Computed values

- the reaction Mo(OH)Cl4* → MoOCl4* + H* on Mo(321): rev-vdW-DF2 (remark: this method puts whole depositions too far uphill) reaction energy with each species adsorbed separately -1.03 eV
- CO* dissociation to C* and O* on the Al/Rh termination of RhAl(110): RPBE//rev-vdW-DF2 (remark: not checked against measurements) reaction energy with each species adsorbed separately 1.98 eV
- a-HfO2 with an OH site density of 6.7 sites/nm², reaction [C4H9S]* + HfCp2Me2 → Me* + [C4H9S]Hf(C5H5)2Me (HfCp2Me2 = bis(cyclopentadienyl)dimethylhafnium) at a full inhibitor layer of butanethiol (bound by BuSH + OH* → C4H9S* + H2O; 3.3 per nm²), 1.19 nm² supercell: rev-vdW-DF2//r²SCAN+rVV10 (remark: not checked against measurements; one patch of a glass that a learned potential made; the separated products may be too high) reaction energy from the separated reactants to the separated products 0.37 eV
- hydrogen-terminated silicon (111) with one Si-H bond per top-layer atom, etch step (*Si)GeI3 → *SiI + GeI2(g) (GeI2 leaving), 1.15 nm² surface cell: HSE06-D3(BJ)//r²SCAN+rVV10 (remark: r2SCAN+rVV10 missed its lab check on desorption) reaction energy to separated products 1.06 eV
- the reaction SiHCl3* → SiCl3* + H* on Si-terminated tetragonal MoSi2(112) precovered with 16.9 F per nm², 1.24 nm² cell: r²SCAN+rVV10//rev-vdW-DF2 (remark: not checked against measurements; the surface itself rearranges; the layer rearranges into a higher form than its reference, and a lower one may exist; may include a further rebuilding of the surface) reaction energy with each species adsorbed separately 1.08 eV
- reaction Al(CH3CH(CH2)CH3)(iPr-amd)* → Al(iPr-amd)* + CH3CH(CH2)CH3* on Al-terminated θ-CuAl2(001), iPr-amd: N,N'-diisopropylacetamidinate: RPBE//rev-vdW-DF2 (remark: this method puts whole depositions too far uphill) reaction energy with each species adsorbed separately 0.12 eV
- surface reaction CHCHCHCHC_ads → CHCHCHC_ads + CH_ads at the N/Ti-terminated (100) surface of TiN: rev-vdW-DF2 (remark: not checked against measurements) reaction energy with each species adsorbed separately 0.88 eV
- loss of one F atom from adsorbed SiHF to the Ru(0001) surface, leaving SiH* and F*: RPBE//rev-vdW-DF2 (remark: not checked against measurements; a bond is so stretched that an adsorbate may be little more than its pieces) reaction energy with each species adsorbed separately 1.26 eV
- bare WC(0001), ending in W, reaction Ru(EtCp)2 → C14H17Ru* + H* (by C-H scission; Ru(EtCp)2 = bis(ethylcyclopentadienyl)ruthenium), 0.88 nm² supercell: optB88-vdW//r²SCAN+rVV10 (remark: not checked against measurements) reaction energy before product desorption, relative to the separated reactants -3.42 eV
- methylated amorphous SiO2 with 2.8 × 10¹⁴ Si-CH3/cm² and 1.4 × 10¹⁴ OH/cm² (SiOCH model), reaction O-H* + SiMe2Cl2 → O-SiMe2Cl* + HCl (SiMe2Cl2 = dichlorodimethylsilane), 1.45 nm² supercell: HSE06-D3(BJ)//r²SCAN+rVV10 (remark: not checked against measurements; one patch of a glass that a learned potential made; the slab may have a lower form) reaction energy before product desorption, relative to the separated reactants -0.83 eV, reaction energy from the separated reactants to the separated products -0.49 eV, reaction energy for desorption of the gaseous product 0.33 eV
- the reaction WCl5* → WCl4* + Cl* on Si-terminated tetragonal WSi2(112) precovered with 14.5 Si per nm², 1.24 nm² cell: optB88-vdW//rev-vdW-DF2 (remark: this method puts whole depositions too far uphill; the surface itself rearranges; an adsorbed state may be short-lived; the search may have missed a lower arrangement of the layer) reaction energy with each species adsorbed separately -1.08 eV
- the reaction Ti(N(CH3)2)* + H* → Ti* + HN(CH3)2* on Si/Ti-terminated C54-TiSi2(131) (axes a < b < c): rev-vdW-DF2 (remark: this method puts whole depositions too far uphill) reaction energy with each species adsorbed separately 0.41 eV